DFT results

| crystal | space group | theory | result |
|---|---|---|---|
| NiCu3 | C2/m | r2SCAN | width of hyperbolic range 0.00 eV; mean interband ε2 from 800 to 2500 nm 31 |
| Fe2Pt5 | C2/c | r2SCAN | nearest neighbours (Fe–Pt) 2.61 Å |